DFT results

Compound; Symmetry; Case; Functional; Remark; Result
SiMe2Cl2 adsorbed on bare W(110); -; associative (non-dissociative) adsorption at 0.88 nm⁻²; rev-vdW-DF2; at best metastable, as a reacted form is lower in r2SCAN+rVV10; shortest interfacial Cl-W bond, adsorbate Cl to substrate W 2.74 angstrom
Ge(GeH3)F2-H in aqueous solution; -; bond at the dash intact, prior to any attack; ωB97M-V/SMD//B3LYP-D4; -; "Ge–H(leaving group) Wiberg bond index 0.91; intrinsic atomic orbital partial charge on the central germanium atom 1.17 e; IAO charge q(H) of the leaving atom -0.09 e; ε_HOMO -10.334 eV; LUMO level (possibly a diffuse orbital) 1.119 eV"
amorphous InGaZnO4; -; In atom (bonded to 6 O at 2.11 to 2.56 Å), defect-free, quenched sample 5; r²SCAN; "such values missed their lab check, which had only other elements; a learned potential made the glass"; "¹¹⁵In C_Q 141 MHz; electric field gradient asymmetry parameter 0.68"
HfSi; Pnma; (210) surface, outer planes as cut: Si2/Si2/Hf2/Hf2 at depths of 0.0/1.7/1.9/2.4 Å, axes: 6.9 × 3.8 × 5.2 Å; RPBE//rev-vdW-DF2; not checked against measurements; surface energy σ (at mid-range chemical potentials) 1.95 J m-2